First-principles data

| Compound | Symmetry | System | Theory | Remark | Substitution energy [eV] |
|---|---|---|---|---|---|
| In3S4 | I41/amd | Na substituting for In (6-fold site), 1 in 12 | DFT-r2SCAN | doubtful: it includes the strain energy of another functional's geometry | -2.47 |
| perovskite KNiF3 | Pm-3m | Sr substituting for K, 1 in 6 | DFT-PBEsol | - | -1.92 |
| TaRuP | Pnma | substitutional Cr on the Ru site, 1 in 8 | DFT-r2SCAN | - | 0.83 |
| La5SnTe4 | I4/m | Lu substituting for La (next to 1 Sn and 5 Te), 1 in 15 | DFT-PBEsol | - | 0.89 |